| compound | space group | system | theory | result |
|---|---|---|---|---|
| calcium zirconium sulfide Ca6ZrS8 | Fm-3m | - | SCAN | average electron effective mass 0.65 mₑ |
| tetragonal zircon BiO4V | - | under biaxial strain of +1.5% in the (001) plane | hybrid DFT (HSE06) | computed minimum direct band gap 4.037 eV; strain energy per atom 3.466 meV/atom; ⟨σ∥⟩ (tension positive) 2.493 GPa |